Computed values

Within DFT-PBEsol, Sc2PBr (#123) is found to have an enthalpy of formation of -1.01 eV/atom.
Within SevenNet-l3i5 (machine-learned potential), a sheet of TiMoS4 is found to have an enthalpy of formation of -1.00 eV/atom.
Within DFT-PBE, a sheet of Zn3GeSe4 is found to have an enthalpy of formation of -0.12 eV/atom.
Within DFT-PBE, NdCr4P2 (neodymium chromium phosphide) (#136) is found to have an enthalpy of formation of -0.49 eV/atom.
Within r2SCAN+rVV10, TaSnSe4 (tantalum tin selenide) (#164) is found to have an enthalpy of formation of -0.64 eV/atom.
intermetallic TiNbAl6 (#65) was studied in PBEsol+SOC (remark: doubtful: it includes the strain energy of another functional's geometry), where its enthalpy of formation equals -0.42 eV/atom.
As measured, ZnS (sphalerite, F-43m) has a formation enthalpy of -206 kJ/mol, or -1.068 eV/atom (298 K). Within DFT (LDA), wurtzite ZnS (P63mc) (started as wurtzite) (remark: doubtful: it includes the strain energy of another functional's geometry) is found to have an enthalpy of formation of -0.88 eV/atom.
Within r2SCAN+rVV10, InGaP2 (indium gallium phosphide) (#156) is found to have an enthalpy of formation of -0.39 eV/atom.
GaAlN2 (gallium aluminum nitride) (#187) was studied in PET-OMat-S (machine-learned potential), where its enthalpy of formation equals -0.78 eV/atom.
Zr3SiO4 (#44) was studied in DFT-PBEsol, where its enthalpy of formation equals -2.23 eV/atom.
Within PET-OMAD-S (machine-learned potential), TaSiC2 (#156) is found to have an enthalpy of formation of -0.03 eV/atom.
Within DFT-r2SCAN, Ba2HfTe4 (barium hafnium telluride) (#139) (remark: doubtful: it includes the strain energy of another functional's geometry) is found to have an enthalpy of formation of -1.53 eV/atom.
Within DFT-r2SCAN, ZrSi2CGe2 (#44) is found to have an enthalpy of formation of 0.04 eV/atom.
PtCo2Si6 (platinum cobalt silicide) (#71) was studied in DFT-PBEsol, where its enthalpy of formation equals -0.57 eV/atom.
Within DFT-PBEsol, Pb4GeSn3 (#3) is found to have an enthalpy of formation of 0.19 eV/atom.
Experiment gives TiO (cubic, Fm-3m) a formation enthalpy of -519.7 kJ/mol (298 K). Within revPBE, ε-TiO (remark: doubtful: it includes the strain energy of another functional's geometry) is found to have an enthalpy of formation of -2.35 eV/atom.